The etch reaction ZrO2(s) + 4 CF3COOH(g) → Zr(CF3COO)4(g) + 2 H2O(g) of bulk ZrO2 in P21/c was studied in rev-vdW-DF2//r2SCAN+rVV10 (remark: only r2SCAN+rVV10 has a lab check's verdict), where its overall reaction energy, normalized per atom removed equals 0.64 eV.